First-principles data

At the a mean-field microkinetic model on optB88-vdW//rev-vdW-DF2 (worse than guessing on published processes) level, thermal ALD Ru on Ru(0001), pulse sequence [RuCl2(CO)3]2 → CH3CH2I → H2 (doses: 10 Pa for 2 s then 100 Pa for 10 s then 100 Pa for 10 s, with 5 s purges) (remark: this model missed its lab check; the model has no sink for the precursor's carbon, so any that stays limits growth) shows a lowest temperature of the ALD window (scanned from 50 to 400 °C) of 125 °C.
At the a mean-field microkinetic model on rev-vdW-DF2 (worse than guessing on published processes) level, Rh deposition on Rh(111) by thermal ALD with sequential exposures to the amidinate Rh(Me-amd)(CO)2 and to N2O (doses: 10 Pa for 2 s then 100 Pa for 10 s, with 5 s purges, Me-amd: N,N'-dimethylacetamidinate) (remark: this model missed its lab check; the model has no sink for the precursor's carbon, so any that stays limits growth; the precursor may go on decomposing, so the real window may end far lower; the film may be impure) shows a lowest temperature of the ALD window (scanned from 50 to 400 °C) of 300 °C.